DFT results

Compound & System & Functional & Remark & σ_ion (total, electron impact, 50 eV) [Å²] & σ_ion (total, electron impact, 70 eV) [Å²] & σ_ion (total, electron impact, 100 eV) [Å²] & σ_ion (total, electron impact, 200 eV) [Å²] & σ_ion (total, electron impact, 500 eV) [Å²] & σ_ion (total, electron impact, 1000 eV) [Å²] \\
\hline
gaseous Ni(C2Me2)(CO)2 & name: (2-butyne)dicarbonylnickel & binary-encounter-Bethe (BEB) theory on Hartree-Fock orbitals with an ωB97M-V threshold & not checked against measurements; its ionization threshold is unsure; Hartree-Fock's electronic state may differ from DFT's & 15.2 & 16.9 & 17.3 & 14.9 & 9.44 & 5.94 \\
gaseous Bi(vinyl)2 & name: divinylbismuth & binary-encounter-Bethe (BEB) theory on Hartree-Fock orbitals with an ωB97M-V threshold & not checked against measurements & 14.4 & 14.6 & 13.8 & 10.5 & 5.94 & 3.55 \\
gaseous Si(SH)3 & name: tris(sulfanyl)silicon & binary-encounter-Bethe (BEB) theory on Hartree-Fock orbitals with an ωB97M-V threshold & not checked against measurements & 14.7 & 14.8 & 13.8 & 10.2 & 5.69 & 3.37 \\
gaseous Rh(CO)(PMe3) & name: carbonyl(trimethylphosphine)rhodium & binary-encounter-Bethe (BEB) theory on Hartree-Fock orbitals with an ωB97M-V threshold & not checked against measurements; Hartree-Fock's electronic state may differ from DFT's & 19.4 & 20.6 & 20.2 & 16.3 & 9.67 & 5.90 \\
gaseous FeCp(CO) & name: carbonyl(cyclopentadienyl)iron & binary-encounter-Bethe (BEB) theory on Hartree-Fock orbitals with an ωB97M-V threshold & not checked against measurements; Hartree-Fock's electronic state may differ from DFT's & 14.5 & 15.7 & 15.7 & 13.0 & 8.00 & 4.96 \\
gaseous InMeI & name: iodo(methyl)indium & binary-encounter-Bethe (BEB) theory on Hartree-Fock orbitals with an ωB97M-V threshold & not checked against measurements & 12.5 & 12.6 & 11.8 & 9.03 & 5.24 & 3.18 \\
gaseous TiCpBr & name: bromo(cyclopentadienyl)titanium & binary-encounter-Bethe (BEB) theory on Hartree-Fock orbitals with an ωB97M-V threshold & not checked against measurements; Hartree-Fock's electronic state may differ from DFT's & 17.4 & 18.2 & 17.5 & 13.8 & 8.04 & 4.87 \\
gaseous ScH & name: scandium monohydride & binary-encounter-Bethe (BEB) theory on Hartree-Fock orbitals with an ωB97M-V threshold & not checked against measurements; its ionization threshold is unsure; Hartree-Fock's electronic state may differ from DFT's; a ground state's spin is unsure; spin-contaminated & 5.77 & 5.48 & 4.97 & 3.66 & 2.07 & 1.24 \\
gaseous Fe(dmbd) & name: (2,3-dimethylbutadiene)iron & binary-encounter-Bethe (BEB) theory on Hartree-Fock orbitals with an ωB97M-V threshold & not checked against measurements; its ionization threshold is unsure; Hartree-Fock's electronic state may differ from DFT's & 17.2 & 18.1 & 17.6 & 14.2 & 8.50 & 5.22 \\
gaseous Ir(dmae)2 & name: bis(2-dimethylaminoethoxo)iridium & binary-encounter-Bethe (BEB) theory on Hartree-Fock orbitals with an ωB97M-V threshold & not checked against measurements; its ionization threshold is unsure; Hartree-Fock's electronic state may differ from DFT's & 32.2 & 34.7 & 34.3 & 27.8 & 16.6 & 10.1 \\
gaseous IrCp(C2Me2)(CO) & name: (2-butyne)(carbonyl)(cyclopentadienyl)iridium & binary-encounter-Bethe (BEB) theory on Hartree-Fock orbitals with an ωB97M-V threshold & not checked against measurements; Hartree-Fock's electronic state may differ from DFT's & 26.9 & 28.6 & 28.0 & 22.5 & 13.3 & 8.13 \\
gaseous AsH(NH2) & name: amidohydridoarsenic & binary-encounter-Bethe (BEB) theory on Hartree-Fock orbitals with an ωB97M-V threshold & not checked against measurements & 6.93 & 7.06 & 6.65 & 5.05 & 2.87 & 1.71 \\
gaseous W(CO)(NH3) & name: ammine(carbonyl)tungsten & binary-encounter-Bethe (BEB) theory on Hartree-Fock orbitals with an ωB97M-V threshold & not checked against measurements; Hartree-Fock's electronic state may differ from DFT's & 12.2 & 12.4 & 11.8 & 9.30 & 5.47 & 3.33 \\
gaseous GeH2(thf) & name: dihydrido(tetrahydrofuran)germanium & binary-encounter-Bethe (BEB) theory on Hartree-Fock orbitals with an ωB97M-V threshold & not checked against measurements & 15.1 & 15.7 & 15.1 & 11.8 & 6.89 & 4.16 \\
gaseous RuCpH & name: (cyclopentadienyl)hydridoruthenium & binary-encounter-Bethe (BEB) theory on Hartree-Fock orbitals with an ωB97M-V threshold & not checked against measurements; Hartree-Fock's electronic state may differ from DFT's & 16.2 & 17.0 & 16.5 & 13.2 & 7.81 & 4.75 \\
gaseous TaBr4 & name: tantalum tetrabromide & binary-encounter-Bethe (BEB) theory on Hartree-Fock orbitals with an ωB97M-V threshold & not checked against measurements; Hartree-Fock's electronic state may differ from DFT's & 18.6 & 19.0 & 17.9 & 13.6 & 7.69 & 4.59 \\
gaseous Rh(EtCp)(CO)2 & name: dicarbonyl(ethylcyclopentadienyl)rhodium & binary-encounter-Bethe (BEB) theory on Hartree-Fock orbitals with an ωB97M-V threshold & not checked against measurements; Hartree-Fock's electronic state may differ from DFT's & 23.1 & 25.1 & 25.0 & 20.5 & 12.4 & 7.61 \\
gaseous Rh(CNMe) & name: (methyl isocyanide)rhodium & binary-encounter-Bethe (BEB) theory on Hartree-Fock orbitals with an ωB97M-V threshold & not checked against measurements; Hartree-Fock's electronic state may differ from DFT's & 11.2 & 11.8 & 11.6 & 9.39 & 5.66 & 3.47 \\
gaseous CaF & name: calcium monofluoride & binary-encounter-Bethe (BEB) theory on Hartree-Fock orbitals with an ωB97M-V threshold & not checked against measurements & 5.22 & 5.00 & 4.57 & 3.46 & 2.01 & 1.22 \\
gaseous Nb(NMe2)2 & name: bis(dimethylamido)niobium & binary-encounter-Bethe (BEB) theory on Hartree-Fock orbitals with an ωB97M-V threshold & not checked against measurements; Hartree-Fock's electronic state may differ from DFT's & 20.4 & 21.4 & 20.7 & 16.4 & 9.58 & 5.80 \\
gaseous Ir(EtCp)(CO)2 & name: dicarbonyl(ethylcyclopentadienyl)iridium & binary-encounter-Bethe (BEB) theory on Hartree-Fock orbitals with an ωB97M-V threshold & not checked against measurements; Hartree-Fock's electronic state may differ from DFT's & 23.5 & 25.4 & 25.2 & 20.6 & 12.4 & 7.59 \\
gaseous Ti(NEtMe)4 & name: tetrakis(ethylmethylamido)titanium & binary-encounter-Bethe (BEB) theory on Hartree-Fock orbitals with an ωB97M-V threshold & not checked against measurements; Hartree-Fock's electronic state may differ from DFT's & 42.4 & 45.2 & 44.3 & 35.3 & 20.8 & 12.6 \\
gaseous Pt(acac)2 & name: bis(acetylacetonato)platinum & binary-encounter-Bethe (BEB) theory on Hartree-Fock orbitals with an ωB97M-V threshold & not checked against measurements; Hartree-Fock's electronic state may differ from DFT's & 30.3 & 33.0 & 33.0 & 27.2 & 16.5 & 10.1 \\
gaseous Rh(CO)3 & name: tricarbonylrhodium & binary-encounter-Bethe (BEB) theory on Hartree-Fock orbitals with an ωB97M-V threshold & not checked against measurements; Hartree-Fock's electronic state may differ from DFT's & 11.2 & 12.5 & 12.8 & 11.0 & 6.91 & 4.30 \\
gaseous MoMe2 & name: dimethylmolybdenum & binary-encounter-Bethe (BEB) theory on Hartree-Fock orbitals with an ωB97M-V threshold & not checked against measurements; Hartree-Fock's electronic state may differ from DFT's & 11.7 & 12.1 & 11.6 & 9.08 & 5.28 & 3.19 \\
gaseous InMe2(NC4H8) & name: dimethyl(pyrrolidino)indium & binary-encounter-Bethe (BEB) theory on Hartree-Fock orbitals with an ωB97M-V threshold & not checked against measurements & 21.2 & 22.6 & 22.0 & 17.7 & 10.5 & 6.41 \\
gaseous Hf(NMe2)3(OEt) & name: tris(dimethylamido)(ethoxo)hafnium & binary-encounter-Bethe (BEB) theory on Hartree-Fock orbitals with an ωB97M-V threshold & not checked against measurements; Hartree-Fock's electronic state may differ from DFT's & 31.6 & 34.0 & 33.4 & 26.8 & 15.9 & 9.66 \\
gaseous SnH2(tBu) & name: (tert-butyl)dihydridotin & binary-encounter-Bethe (BEB) theory on Hartree-Fock orbitals with an ωB97M-V threshold & not checked against measurements & 15.2 & 15.6 & 14.9 & 11.4 & 6.49 & 3.89 \\
gaseous MoBr & name: molybdenum monobromide & binary-encounter-Bethe (BEB) theory on Hartree-Fock orbitals with an ωB97M-V threshold & not checked against measurements; its ionization threshold is unsure; Hartree-Fock's electronic state may differ from DFT's & 10.2 & 10.3 & 9.61 & 7.30 & 4.17 & 2.50 \\
gaseous GaMe(iBu) & name: isobutyl(methyl)gallium & binary-encounter-Bethe (BEB) theory on Hartree-Fock orbitals with an ωB97M-V threshold & not checked against measurements & 16.3 & 17.2 & 16.6 & 13.2 & 7.84 & 4.82 \\
gaseous Ta(NtBu)(NMe2)2 & name: (tert-butylimido)bis(dimethylamido)tantalum & binary-encounter-Bethe (BEB) theory on Hartree-Fock orbitals with an ωB97M-V threshold & not checked against measurements; Hartree-Fock's electronic state may differ from DFT's & 31.1 & 33.0 & 32.2 & 25.6 & 15.0 & 9.10 \\
gaseous MoCp(OH) & name: (cyclopentadienyl)(hydroxo)molybdenum & binary-encounter-Bethe (BEB) theory on Hartree-Fock orbitals with an ωB97M-V threshold & not checked against measurements; Hartree-Fock's electronic state may differ from DFT's & 17.2 & 18.2 & 17.7 & 14.2 & 8.41 & 5.12 \\